Computed values

We ran r2SCAN+rVV10//rev-vdW-DF2 on the elementary step CH3O* + * → HCHO* + H* on Ir(111) (remark: not checked against measurements) and found that its ΔE_r (each adsorbed species calculated separately) is -0.44 eV.